| Formula | Symmetry | System | Method | Remark | Result |
|---|---|---|---|---|---|
| α-cristobalite SiO₂(101) surface with 4.9 single silanol groups per nm² | - | loss peak (mostly the O-H stretch of weakly hydrogen-bonded OH bonded to Si; the lower in wavenumber of 2 such) in the infrared difference spectrum (after less before, reacting groups only, field normal to the surface, 20 cm-1 line width) of the step O-H* + Mo(NMe2)4 → O-Mo(NMe2)3* + HNMe2, 1.6 nm² cell | r²SCAN+rVV10 | such values missed their lab check in r2SCAN+rVV10; the product may have lower forms | harmonic vibrational frequency 3697 cm-1 |
| zinc oxide | - | sulfur-on-oxygen substitution paired with a copper-on-zinc substitution, charge +2, C1 symmetry, local vibrational mode: the 3rd highest of 3 found about its light atoms, mostly of atoms other than the defect's S, in a phonon gap | RPBE at r²SCAN's lattice | its lab check passed, but had no case like this | harmonic frequency 297 cm-1 |
| a bilayer of ZrSSe (S-Zr-Se from the bottom) on SnSe2 in AbC BcA stacking | - | sites lettered from the bottom, anions in capitals, strained to a common lattice | HSE06-D3(BJ) on r²SCAN+rVV10 geometries | not checked against measurements | Δφ (electrostatic potential in vacuum, above minus below) -47.6 mV |
| dicobalt silicide | Pnma | randomly distributed Co_Si substitutional defects, 3.1 per 100 lattice sites, or 9% of the Si sites, begun with parallel moments | LDA on PBEsol geometries | any ferromagnetism of this host is weak, and may not be real | average magnitude of the atomic magnetic moments 0.29 μ_B; maximum absolute atomic magnetic moment 1.62 μ_B |
| Mo | Im-3m | ordered alloy with Re on 1 of 16 Mo sites, neutral Mo15Re cell of symmetry Pm-3m, in tension along [100], other stresses relaxed | r2SCAN | - | spacing of the Mo-Mo neighbours stretched most by the load at 12.5% strain in tension 3.571 Å; spacing of the Mo-Mo neighbours stretched most by the load at 13.8% strain in tension 3.613 Å; spacing of the Mo-Mo neighbours stretched most by the load at 15% strain in tension 3.663 Å |
| wurtzite GaN | P63mc | Fe on Ga's site next to interstitial Be, charge +2, spin 5/2, about Cs symmetry, nucleus: Ga with 4 N at 1.93 to 1.95 Å, 3.21 Å from the atom with the most spin, mean of 2 alike | PBEsol on HSE06 geometries | - | ⁶⁹Ga quadrupolar coupling constant CQ -6.41 MHz; integrated spin magnetization in the atom's Voronoi volume 0.016 electrons |
| the gas-phase protolysis WF5I + HI → WF4I2 + HF | - | - | transition-state theory with Eckart tunneling on ωB97M-V//ωB97X-D3(BJ) | this method missed its lab check on rates; part of the path wasn't followed, so the barrier may be higher | log₁₀ of the second-order rate constant (cm³ molecule⁻¹ s⁻¹) in the infinite-pressure limit at 100 °C -28.8; log₁₀ of the second-order rate constant (cm³ molecule⁻¹ s⁻¹) in the infinite-pressure limit at 200 °C -25.6; log₁₀ of the second-order rate constant (cm³ molecule⁻¹ s⁻¹) in the infinite-pressure limit at 300 °C -23.5; log₁₀ of the second-order rate constant (cm³ molecule⁻¹ s⁻¹) in the infinite-pressure limit at 400 °C -21.9 |
| amorphous Al2O3 between TaN(001) electrodes with 4.8 more O per nm² | - | Ta atom (bonded to 1 O at 1.77 Å and 5 N at 2.12 to 2.38 Å; bonded to the added O; in the electrode's outer plane) at interstitial O (2.0 Å into the amorphous Al2O3 from the electrode's outer plane) in a stack | r2SCAN | one small model of the interface; the stack has a lower, rebuilt form; includes a wider rearrangement of the stack; atoms move off their sites | ground-state net Bader charge on the tantalum atom 2.50 e |
| Ga-Zn-O in the amorphous phase (Ga:Zn at. ratio 1:1) | - | O atom (bonded to 1 Ga and 2 Zn; 2.60 Å from the defect) at an O vacancy with one H 2.8 Å away (charge -1; as H on metal; the missing O was bonded to 2 Ga and 1 Zn; the metals nearest to the vacant site are Ga at 1.5 Å, Zn at 1.9 Å, Ga at 2.1 Å, Zn at 3.3 Å and Ga at 3.4 Å) | LAK on r²SCAN geometries | such values missed their lab check; a learned potential made the glass; metals trap two of the electrons | electric quadrupole coupling constant C_Q of the O-17 nucleus 5.60 MHz |
| Ta2N | P-31m | Cr migration by the vacancy mechanism, on Ta's site, paired with a vacancy of Ta | r2SCAN | - | Bader atomic charge of chromium in the transition-state configuration 0.51 e; Cr magnetic moment at the saddle point 1.12 μ_B; saddle-point relaxation volume -6.6 Å^3; nearest chromium-nitrogen distance at the transition state 2.03 Å; nearest chromium-tantalum distance at the transition state 2.47 Å |
| gas-phase dissociative electron attachment e⁻ + SbH(iPr)2 → Sb(iPr)2⁻ + H | - | - | PBE0-D3(BJ)//ωB97X-D3(BJ) | not checked against measurements | thermochemical threshold at 0 K 1.73 eV |
| reaction ZrCl4(g) + 3 Al(CH3)3(g) → ZrAl3(s) + 5/2 C2H6(g) + 4 CH3Cl(g) | - | - | r²SCAN+rVV10//rev-vdW-DF2 | this method missed its lab check, putting depositions too far uphill | ΔE_elec of reaction 2.92 eV; reaction Gibbs energy at 200 °C with all gaseous species at partial pressures of 1 bar 2.72 eV; reaction Gibbs energy at 300 °C with all gaseous species at partial pressures of 1 bar 2.62 eV; reaction Gibbs energy at 400 °C with all gaseous species at partial pressures of 1 bar 2.55 eV |